With HISS, we obtain for trigonal Co4NbTa (P-3m1) a net spin moment of 1.57 Bohr magnetons per atom.

Calculations on orthorhombic HoSCl (Pmmn) (+0.75% uniaxial strain along [001]) with HSE06+D3(BJ) yield a net spin moment of 1.33 Bohr magnetons per atom.

Calculations on TiMn2Pt (P4/mmm) (spins up-down-up-down) with MS-PBEl yield a net spin moment of 0.00 Bohr magnetons per atom.

With SCAN+rVV10, we obtain for triclinic C10H24Cu2N4O8 (P-1) (remark: not the ground state) a net spin moment of 0.04 Bohr magnetons per atom.

With optB88-vdW, we obtain for tetragonal Cu3FeTi4 (P4/mmm) a net spin moment of 0.24 Bohr magnetons per atom.

Calculations on monoclinic ReMnB8 (P2/m) (on the lattice of MnFeB8) with SCAN yield a net spin moment of 0.06 Bohr magnetons per atom.

With optB88-vdW, we obtain for Ni8Si (I4/mmm) a net spin moment of 0.25 Bohr magnetons per atom.

With r2SCAN, we obtain for tetragonal Ni4Pd3Pt (I4/mmm) (-1.5% biaxial strain in the (001) plane) a net spin moment of 0.58 Bohr magnetons per atom.